Computed values

| crystal | symmetry | theory | result |
|---|---|---|---|
| Pd2Bi | I4/mmm | r2SCAN | bare conduction-electron plasma energy E_p 6.82 eV; lowest plasmon energy ħω_pl 15.21 eV; localised surface plasmon Q factor (−ε_1/ε_2) for 633 nm light 0.21; percentage of solar radiation absorbed by an opaque slab 36 %; light transmittance τ_v of a 10 nm layer 28 %; bandwidth of hyperbolic dispersion 0.00 eV |
| Sc5Ir4Zn | P4/mmm | r2SCAN | bare conduction-electron plasma energy E_p 3.71 eV; minimum unscreened plasma energy over polarizations 3.63 eV; lowest plasmon energy ħω_pl 12.76 eV; localised surface plasmon Q factor (−ε_1/ε_2) for 633 nm light 0.62; percentage of solar radiation absorbed by an opaque slab 39 %; light transmittance τ_v of a 10 nm layer 38 % |